Sn4Rh6B [P63/mmc], r2SCAN structure / r2SCAN + Boltzmann transport with a constant mean free path (remark: this method missed its lab check; a component's sign depends on the scattering that is assumed; so anisotropic that a polycrystal's value can lie far from the mean) / ordinary weak-field Hall coefficient at 295 K (negative if electron-like) (field along a) 8.85 ×10⁻¹⁰ m³/C / ordinary weak-field Hall coefficient at 295 K (negative if electron-like) (field along c) 1.10 ×10⁻¹⁰ m³/C / ordinary weak-field Hall coefficient at 295 K (negative if electron-like) (averaged over directions) 6.26 ×10⁻¹⁰ m³/C
ZrCuGe [Pnma], r2SCAN structure, axes b < a < c / r2SCAN+SOC + Boltzmann transport with a constant mean free path (remark: the same calculation in r2SCAN missed its lab check) / ordinary weak-field Hall coefficient at 295 K (negative if electron-like) (field along a) 3.49 ×10⁻¹⁰ m³/C / ordinary weak-field Hall coefficient at 295 K (negative if electron-like) (field along b) 3.46 ×10⁻¹⁰ m³/C / ordinary weak-field Hall coefficient at 295 K (negative if electron-like) (field along c) 1.01 ×10⁻¹⁰ m³/C / ordinary weak-field Hall coefficient at 295 K (negative if electron-like) (averaged over directions) 2.65 ×10⁻¹⁰ m³/C
YCu2Si2 [I4/mmm], r2SCAN structure / r2SCAN + Boltzmann transport with a constant mean free path (remark: this method missed its lab check) / ordinary weak-field Hall coefficient at 295 K (negative if electron-like) (field along a) 3.72 ×10⁻¹⁰ m³/C / ordinary weak-field Hall coefficient at 295 K (negative if electron-like) (field along c) 2.44 ×10⁻¹⁰ m³/C / ordinary weak-field Hall coefficient at 295 K (negative if electron-like) (averaged over directions) 3.29 ×10⁻¹⁰ m³/C
ZnHf5Sb3 [P63/mcm], r2SCAN structure / r2SCAN + Boltzmann transport with a constant mean free path (remark: this method missed its lab check; the bands' parts of the mean Hall coefficient nearly cancel, so unequal scattering could change even its sign) / ordinary weak-field Hall coefficient at 295 K (negative if electron-like) (field along a) 5.32 ×10⁻¹⁰ m³/C / ordinary weak-field Hall coefficient at 295 K (negative if electron-like) (field along c) -12.4 ×10⁻¹⁰ m³/C / ordinary weak-field Hall coefficient at 295 K (negative if electron-like) (averaged over directions) -0.571 ×10⁻¹⁰ m³/C
Pb3RuLa5 [P63/mcm], r2SCAN structure / HSE06 + Boltzmann transport with a constant mean free path (remark: the same calculation in r2SCAN missed its lab check; the mean Hall coefficient's sign depends on the scattering that is assumed; so anisotropic that a polycrystal's value can lie far from the mean) / ordinary weak-field Hall coefficient at 295 K (negative if electron-like) (field along a) -4.38 ×10⁻¹⁰ m³/C / ordinary weak-field Hall coefficient at 295 K (negative if electron-like) (field along c) 1.87 ×10⁻¹⁰ m³/C / ordinary weak-field Hall coefficient at 295 K (negative if electron-like) (averaged over directions) -2.29 ×10⁻¹⁰ m³/C
ScRe2O6 [P21/c], r2SCAN structure, axes b < c < a / HSE06 + Boltzmann transport with a constant mean free path (remark: the same calculation in r2SCAN missed its lab check; so anisotropic that a polycrystal's value can lie far from the mean; numerically unsure, as it hardly conducts in one direction) / ordinary weak-field Hall coefficient at 295 K (negative if electron-like) (averaged over directions) -4.50 ×10⁻¹⁰ m³/C
GaPtHf [P-62c], r2SCAN structure / PBEsol + Boltzmann transport with a constant mean free path (remark: the same calculation in r2SCAN missed its lab check; a component's sign depends on the scattering that is assumed; so anisotropic that a polycrystal's value can lie far from the mean) / ordinary weak-field Hall coefficient at 295 K (negative if electron-like) (field along a) -3.78 ×10⁻¹⁰ m³/C / ordinary weak-field Hall coefficient at 295 K (negative if electron-like) (field along c) -1.46 ×10⁻¹⁰ m³/C / ordinary weak-field Hall coefficient at 295 K (negative if electron-like) (averaged over directions) -3.00 ×10⁻¹⁰ m³/C
LaZn5 [P6/mmm], r2SCAN structure / PBEsol + Boltzmann transport with a constant mean free path (remark: the same calculation in r2SCAN missed its lab check) / ordinary weak-field Hall coefficient at 295 K (negative if electron-like) (field along a) -0.428 ×10⁻¹⁰ m³/C / ordinary weak-field Hall coefficient at 295 K (negative if electron-like) (field along c) 6.59 ×10⁻¹⁰ m³/C / ordinary weak-field Hall coefficient at 295 K (negative if electron-like) (averaged over directions) 1.91 ×10⁻¹⁰ m³/C
MgGa2 [Pbam], r2SCAN structure, axes c < a < b / PBEsol + Boltzmann transport with a constant mean free path (remark: the same calculation in r2SCAN missed its lab check; so anisotropic that a polycrystal's value can lie far from the mean) / ordinary weak-field Hall coefficient at 295 K (negative if electron-like) (field along a) 1.37 ×10⁻¹⁰ m³/C / ordinary weak-field Hall coefficient at 295 K (negative if electron-like) (field along b) -1.21 ×10⁻¹⁰ m³/C / ordinary weak-field Hall coefficient at 295 K (negative if electron-like) (field along c) 8.21 ×10⁻¹⁰ m³/C / ordinary weak-field Hall coefficient at 295 K (negative if electron-like) (averaged over directions) 2.79 ×10⁻¹⁰ m³/C
ZrRhP [Pnma], r2SCAN structure, axes b < a < c / r2SCAN+SOC + Boltzmann transport with a constant relaxation time (remark: the same calculation in r2SCAN missed its lab check on Hall coefficients for a constant mean free path; its Fermi surface is small, so slight doping could change this greatly; the mean Hall coefficient's sign depends on the scattering that is assumed) / ordinary weak-field Hall coefficient at 295 K (negative if electron-like) (field along a) -133 ×10⁻¹⁰ m³/C / ordinary weak-field Hall coefficient at 295 K (negative if electron-like) (field along b) -83.9 ×10⁻¹⁰ m³/C / ordinary weak-field Hall coefficient at 295 K (negative if electron-like) (field along c) -44.0 ×10⁻¹⁰ m³/C / ordinary weak-field Hall coefficient at 295 K (negative if electron-like) (averaged over directions) -87.0 ×10⁻¹⁰ m³/C
Mg2BaLi2Si2 [R-3m], r2SCAN structure / r2SCAN + Boltzmann transport with a constant mean free path (remark: this method missed its lab check; its Fermi surface is small, so slight doping could change this greatly; it has a gap, or nearly one, in some functional, so may be no metal; the bands' parts of the mean Hall coefficient nearly cancel, so unequal scattering could change even its sign) / ordinary weak-field Hall coefficient at 295 K (negative if electron-like) (field along a) -144 ×10⁻¹⁰ m³/C / ordinary weak-field Hall coefficient at 295 K (negative if electron-like) (field along c) 100 ×10⁻¹⁰ m³/C / ordinary weak-field Hall coefficient at 295 K (negative if electron-like) (averaged over directions) -62.6 ×10⁻¹⁰ m³/C
Ni4Sc3Si4 [Immm], r2SCAN structure, axes a < b < c / PBEsol + Boltzmann transport with a constant mean free path (remark: the same calculation in r2SCAN missed its lab check; a component's sign depends on the scattering that is assumed) / ordinary weak-field Hall coefficient at 295 K (negative if electron-like) (field along a) 5.03 ×10⁻¹⁰ m³/C / ordinary weak-field Hall coefficient at 295 K (negative if electron-like) (field along b) 3.27 ×10⁻¹⁰ m³/C / ordinary weak-field Hall coefficient at 295 K (negative if electron-like) (field along c) -2.45 ×10⁻¹⁰ m³/C / ordinary weak-field Hall coefficient at 295 K (negative if electron-like) (averaged over directions) 1.95 ×10⁻¹⁰ m³/C
Ba2N (dibarium nitride) [R-3m], r2SCAN structure / LAK + Boltzmann transport with a constant mean free path (remark: the same calculation in r2SCAN missed its lab check; without dispersion, so weakly bound layers or chains may lie too far apart; so anisotropic that a polycrystal's value can lie far from the mean) / ordinary weak-field Hall coefficient at 295 K (negative if electron-like) (field along a) -11.1 ×10⁻¹⁰ m³/C / ordinary weak-field Hall coefficient at 295 K (negative if electron-like) (field along c) -5.54 ×10⁻¹⁰ m³/C / ordinary weak-field Hall coefficient at 295 K (negative if electron-like) (averaged over directions) -9.24 ×10⁻¹⁰ m³/C
Zr3O [R-3c], r2SCAN structure / PBEsol + Boltzmann transport with a constant relaxation time (remark: the same calculation in r2SCAN missed its lab check on Hall coefficients for a constant mean free path; a component's sign depends on the scattering that is assumed; so anisotropic that a polycrystal's value can lie far from the mean) / ordinary weak-field Hall coefficient at 295 K (negative if electron-like) (field along a) -12.2 ×10⁻¹⁰ m³/C / ordinary weak-field Hall coefficient at 295 K (negative if electron-like) (field along c) -8.19 ×10⁻¹⁰ m³/C / ordinary weak-field Hall coefficient at 295 K (negative if electron-like) (averaged over directions) -10.9 ×10⁻¹⁰ m³/C
tetragonal lanthanum dicarbide / RPBE + Boltzmann transport with electron-phonon scattering (remark: the same calculation in r2SCAN missed its lab check on Hall coefficients for a constant mean free path) / ordinary weak-field Hall coefficient at 295 K (negative if electron-like) (field along a) -3.27 ×10⁻¹⁰ m³/C / ordinary weak-field Hall coefficient at 295 K (negative if electron-like) (field along c) -2.59 ×10⁻¹⁰ m³/C / ordinary weak-field Hall coefficient at 295 K (negative if electron-like) (averaged over directions) -3.04 ×10⁻¹⁰ m³/C / phonon-limited Hall mobility at 295 K (from the means over directions) 16 cm²/(V s)
PdSe (palladium(II) selenide) [P42/m], r2SCAN structure / r2SCAN + Boltzmann transport with a constant mean free path (remark: this method missed its lab check; its Fermi surface is small, so slight doping could change this greatly; it has a gap, or nearly one, in some functional, so may be no metal; the bands' parts of the mean Hall coefficient nearly cancel, so unequal scattering could change even its sign) / ordinary weak-field Hall coefficient at 295 K (negative if electron-like) (field along a) -4.55 ×10⁻¹⁰ m³/C / ordinary weak-field Hall coefficient at 295 K (negative if electron-like) (field along c) -60.9 ×10⁻¹⁰ m³/C / ordinary weak-field Hall coefficient at 295 K (negative if electron-like) (averaged over directions) -23.3 ×10⁻¹⁰ m³/C
AgZr5Sb3 [P63/mcm], r2SCAN structure / r2SCAN+SOC + Boltzmann transport with a constant mean free path (remark: the same calculation in r2SCAN missed its lab check; so anisotropic that a polycrystal's value can lie far from the mean) / ordinary weak-field Hall coefficient at 295 K (negative if electron-like) (field along a) -2.29 ×10⁻¹⁰ m³/C / ordinary weak-field Hall coefficient at 295 K (negative if electron-like) (field along c) -28.3 ×10⁻¹⁰ m³/C / ordinary weak-field Hall coefficient at 295 K (negative if electron-like) (averaged over directions) -11.0 ×10⁻¹⁰ m³/C
Heusler ScPd2Sn [Fm-3m], r2SCAN structure / HSE06 + Boltzmann transport with a constant relaxation time (remark: the same calculation in r2SCAN missed its lab check on Hall coefficients for a constant mean free path) / ordinary weak-field Hall coefficient at 295 K (negative if electron-like) 3.11 ×10⁻¹⁰ m³/C
Nb3B4 [Immm], r2SCAN structure, axes a < b < c / r2SCAN+SOC + Boltzmann transport with a constant mean free path (remark: the same calculation in r2SCAN missed its lab check) / ordinary weak-field Hall coefficient at 295 K (negative if electron-like) (field along a) -2.48 ×10⁻¹⁰ m³/C / ordinary weak-field Hall coefficient at 295 K (negative if electron-like) (field along b) -0.076 ×10⁻¹⁰ m³/C / ordinary weak-field Hall coefficient at 295 K (negative if electron-like) (field along c) -1.33 ×10⁻¹⁰ m³/C / ordinary weak-field Hall coefficient at 295 K (negative if electron-like) (averaged over directions) -1.30 ×10⁻¹⁰ m³/C
Hf2Si (dihafnium silicide) [I4/mcm], r2SCAN structure / LAK + Boltzmann transport with a constant mean free path (remark: the same calculation in r2SCAN missed its lab check; a component's sign depends on the scattering that is assumed; so anisotropic that a polycrystal's value can lie far from the mean) / ordinary weak-field Hall coefficient at 295 K (negative if electron-like) (field along a) -2.00 ×10⁻¹⁰ m³/C / ordinary weak-field Hall coefficient at 295 K (negative if electron-like) (field along c) 17.9 ×10⁻¹⁰ m³/C / ordinary weak-field Hall coefficient at 295 K (negative if electron-like) (averaged over directions) 4.63 ×10⁻¹⁰ m³/C
OsSc3C4 [Immm], r2SCAN structure, axes a < b < c / r2SCAN+SOC + Boltzmann transport with a constant mean free path (remark: the same calculation in r2SCAN missed its lab check; the mean Hall coefficient's sign depends on the scattering that is assumed; so anisotropic that a polycrystal's value can lie far from the mean) / ordinary weak-field Hall coefficient at 295 K (negative if electron-like) (field along a) 0.964 ×10⁻¹⁰ m³/C / ordinary weak-field Hall coefficient at 295 K (negative if electron-like) (field along b) 2.50 ×10⁻¹⁰ m³/C / ordinary weak-field Hall coefficient at 295 K (negative if electron-like) (field along c) 1.45 ×10⁻¹⁰ m³/C / ordinary weak-field Hall coefficient at 295 K (negative if electron-like) (averaged over directions) 1.64 ×10⁻¹⁰ m³/C
NiTaGe [Pnma], r2SCAN structure, axes b < a < c / r2SCAN+SOC + Boltzmann transport with a constant relaxation time (remark: the same calculation in r2SCAN missed its lab check on Hall coefficients for a constant mean free path; a component's sign depends on the scattering that is assumed) / ordinary weak-field Hall coefficient at 295 K (negative if electron-like) (field along a) 3.11 ×10⁻¹⁰ m³/C / ordinary weak-field Hall coefficient at 295 K (negative if electron-like) (field along b) 1.97 ×10⁻¹⁰ m³/C / ordinary weak-field Hall coefficient at 295 K (negative if electron-like) (field along c) -1.37 ×10⁻¹⁰ m³/C / ordinary weak-field Hall coefficient at 295 K (negative if electron-like) (averaged over directions) 1.24 ×10⁻¹⁰ m³/C
SrAl2 [Imma], r2SCAN structure, axes a < c < b / HSE06 + Boltzmann transport with a constant mean free path (remark: the same calculation in r2SCAN missed its lab check; a component's sign depends on the scattering that is assumed; so anisotropic that a polycrystal's value can lie far from the mean) / ordinary weak-field Hall coefficient at 295 K (negative if electron-like) (field along a) 2.15 ×10⁻¹⁰ m³/C / ordinary weak-field Hall coefficient at 295 K (negative if electron-like) (field along b) 23.6 ×10⁻¹⁰ m³/C / ordinary weak-field Hall coefficient at 295 K (negative if electron-like) (field along c) 7.44 ×10⁻¹⁰ m³/C / ordinary weak-field Hall coefficient at 295 K (negative if electron-like) (averaged over directions) 11.1 ×10⁻¹⁰ m³/C
CoSn-type PbRh, r2SCAN structure / HSE06 + Boltzmann transport with a constant mean free path (remark: the same calculation in r2SCAN missed its lab check; so anisotropic that a polycrystal's value can lie far from the mean) / ordinary weak-field Hall coefficient at 295 K (negative if electron-like) (field along a) 0.440 ×10⁻¹⁰ m³/C / ordinary weak-field Hall coefficient at 295 K (negative if electron-like) (field along c) -21.8 ×10⁻¹⁰ m³/C / ordinary weak-field Hall coefficient at 295 K (negative if electron-like) (averaged over directions) -6.98 ×10⁻¹⁰ m³/C
GaPdLi2 [F-43m], r2SCAN structure / LAK + Boltzmann transport with a constant relaxation time (remark: the same calculation in r2SCAN missed its lab check on Hall coefficients for a constant mean free path; the mean Hall coefficient's sign depends on the scattering that is assumed) / ordinary weak-field Hall coefficient at 295 K (negative if electron-like) 0.485 ×10⁻¹⁰ m³/C
Sn3Ba5 [I4/mcm], r2SCAN structure / r2SCAN + Boltzmann transport with a constant mean free path (remark: this method missed its lab check; its Fermi surface is small, so slight doping could change this greatly; the bands' parts of the mean Hall coefficient nearly cancel, so unequal scattering could change even its sign; so anisotropic that a polycrystal's value can lie far from the mean) / ordinary weak-field Hall coefficient at 295 K (negative if electron-like) (field along a) -121 ×10⁻¹⁰ m³/C / ordinary weak-field Hall coefficient at 295 K (negative if electron-like) (field along c) 182 ×10⁻¹⁰ m³/C / ordinary weak-field Hall coefficient at 295 K (negative if electron-like) (averaged over directions) -20.2 ×10⁻¹⁰ m³/C
L12 Pd3La [Pm-3m] / RPBE + Boltzmann transport with electron-phonon scattering (remark: the same calculation in r2SCAN missed its lab check on Hall coefficients for a constant mean free path) / ordinary weak-field Hall coefficient at 295 K (negative if electron-like) 1.91 ×10⁻¹⁰ m³/C / phonon-limited Hall mobility at 295 K 23 cm²/(V s)
hexagonal close-packed zinc / RPBE + Boltzmann transport with electron-phonon scattering (remark: the same calculation in r2SCAN missed its lab check on Hall coefficients for a constant mean free path) / ordinary weak-field Hall coefficient at 295 K (negative if electron-like) (field along a) -0.040 ×10⁻¹⁰ m³/C / ordinary weak-field Hall coefficient at 295 K (negative if electron-like) (field along c) 1.31 ×10⁻¹⁰ m³/C / ordinary weak-field Hall coefficient at 295 K (negative if electron-like) (averaged over directions) 0.409 ×10⁻¹⁰ m³/C / phonon-limited Hall mobility at 295 K (from the means over directions) 5.1 cm²/(V s)
D022 Ni3Ta [I4/mmm], r2SCAN structure / HSE06 + Boltzmann transport with a constant mean free path (remark: the same calculation in r2SCAN missed its lab check) / ordinary weak-field Hall coefficient at 295 K (negative if electron-like) (field along a) 1.18 ×10⁻¹⁰ m³/C / ordinary weak-field Hall coefficient at 295 K (negative if electron-like) (field along c) 0.233 ×10⁻¹⁰ m³/C / ordinary weak-field Hall coefficient at 295 K (negative if electron-like) (averaged over directions) 0.865 ×10⁻¹⁰ m³/C
PtCaGe2 [Immm], r2SCAN structure, axes a < b < c / PBEsol + Boltzmann transport with a constant mean free path (remark: the same calculation in r2SCAN missed its lab check; a component's sign depends on the scattering that is assumed; so anisotropic that a polycrystal's value can lie far from the mean) / ordinary weak-field Hall coefficient at 295 K (negative if electron-like) (field along a) -3.27 ×10⁻¹⁰ m³/C / ordinary weak-field Hall coefficient at 295 K (negative if electron-like) (field along b) 2.22 ×10⁻¹⁰ m³/C / ordinary weak-field Hall coefficient at 295 K (negative if electron-like) (field along c) -0.986 ×10⁻¹⁰ m³/C / ordinary weak-field Hall coefficient at 295 K (negative if electron-like) (averaged over directions) -0.678 ×10⁻¹⁰ m³/C
Au3Ca5 [I4/mcm], r2SCAN structure / HSE06 + Boltzmann transport with a constant mean free path (remark: the same calculation in r2SCAN missed its lab check; a component's sign depends on the scattering that is assumed) / ordinary weak-field Hall coefficient at 295 K (negative if electron-like) (field along a) -9.95 ×10⁻¹⁰ m³/C / ordinary weak-field Hall coefficient at 295 K (negative if electron-like) (field along c) 0.978 ×10⁻¹⁰ m³/C / ordinary weak-field Hall coefficient at 295 K (negative if electron-like) (averaged over directions) -6.31 ×10⁻¹⁰ m³/C
A15 Mo3Ge [Pm-3n], r2SCAN structure / HSE06 + Boltzmann transport with a constant relaxation time (remark: the same calculation in r2SCAN missed its lab check on Hall coefficients for a constant mean free path; the mean Hall coefficient's sign depends on the scattering that is assumed) / ordinary weak-field Hall coefficient at 295 K (negative if electron-like) 0.621 ×10⁻¹⁰ m³/C